r2SCAN meta-GGA predicts that MgZn₂Se₃ [Imm2] has an average electron effective mass of 0.16 m_0.
PET-OMAD-S (machine-learned potential) gives HfMoN₂ [P3̄m1] (under uniaxial strain of +2.25% in the [11̄00] direction) a strain energy Es of 5.085 meV per atom and a uniaxial stress (tension positive) of 6.696 GPa.